Computed values

crystal  space group  case  method  remark  result
CdZn4S3Te2  P1  -  DFT-r2SCAN  -  mean electron mass 0.15 electron masses
intermetallic LaYAgMg  P4mm  -  TPSS  doubtful: it includes the strain energy of another functional's geometry  energy of formation -0.17 eV per atom
RuPdZn2  Fm-3m  -  HISS  -  bulk modulus 181 GPa
Co2SbAsO2  P21  -  DFT-r2SCAN  -  energy of formation -0.59 eV per atom
TiSe2I2  C2/m  -  r2SCAN+D3(BJ)  without LO-TO splitting  top optical phonon 342 cm⁻¹
ZnPd2Si2 (zinc palladium silicide)  C2/m  -  r2SCAN-L  -  density of states within about 0.4 eV of the Fermi level 0.317 states/eV per atom
AlPOSe3  P1  -  r2SCAN+D3(BJ)  doubtful  hole mass (harmonic mean over directions) 1.134 m_e
SrZn2GaSi (strontium zinc gallium silicide)  I4mm  +0.8% [100] uniaxial strain  MS0  -  volume 19.5 Å³ per atom
V3W5  Im-3m  +1.5% biaxial strain in the (110) plane  r2SCAN+rVV10  -  computed band gap 0.00 eV
Zn2Mg2S3Se  R3m  constrained to the Cd2Zn2S3Se lattice  DFT-HSE06  -  computed band gap 2.66 eV
NiSiO3 (nickel metasilicate)  R-3  -1.5% [0001] uniaxial strain  DFT-PBEsol  -  lowest optical phonon at the zone centre (negative if imaginary) 207.6 cm⁻¹
Li2AuAs (lithium gold arsenide)  P63/mmc  -  DFT (LDA)  -  energy of formation -0.59 eV per atom